Calculated properties

an isolated pair of neutral Be and Y atoms, lowest electronic state found, relative to the separate atoms | scalar-relativistic LDA (remark: not checked against measurements) | interaction potential at an internuclear distance of 0.1 Å 10726.0 eV | interaction potential at an internuclear distance of 0.125 Å 7406.7 eV | interaction potential at an internuclear distance of 0.15 Å 5350.8 eV | interaction potential at an internuclear distance of 0.2 Å 3097.1 eV | interaction potential at an internuclear distance of 0.25 Å 1997.9 eV | interaction potential at an internuclear distance of 0.3 Å 1379.0 eV
monoclinic InGaZnO4 [P2/m, #10], Sn on the Ga site next to F at an interstitial site, Ga and Zn ordered in rows, charge 0, atom: F with 1 Sn at 2.03 Å, 2 Zn at 2.04 Å and 6 O at 2.38 to 2.45 Å, part of the defect | r²SCAN | ground-state q_Bader(F) -0.79 e